Calculated properties

Mg₂Ag₃Zn₂ (C2/m, no. 12) / DFT-r2SCAN / average Mg Bader charge: 1.56 e / average Ag Bader charge: -0.79 e / average Zn Bader charge: -0.38 e
MnFe2I8 (C2/m) / r2SCAN+U+rVV10 / average Mn Bader charge: 1.21 e / average Fe Bader charge: 1.13 e / average I Bader charge: -0.43 e
Y12Co6Cu (Im-3) / DFT-r2SCAN / average Y Bader charge: 1.20 e / average Co Bader charge: -1.82 e / average Cu Bader charge: -2.02 e
MnNb4S8 (P63/mmc) / DFT-r2SCAN / average Mn Bader charge: 1.28 e / average Nb Bader charge: 1.62 e / average S Bader charge: -0.97 e